| formula | case | functional | remark | highest harmonic wavenumber of H [cm-1] | Bader charge of H [e] |
|---|---|---|---|---|---|
| V_O filled by one H in low-density amorphous InGaZnO4 (mass density 5.24 g/cm³) | +1 charge state, H–Ga and H–Zn bond lengths 1.63 and 1.73 Å, shortest H···O distance 2.66 Å | DFT-r2SCAN | a learned potential made the glass; this method's wavenumbers just missed their lab check | 1815 | -0.44 |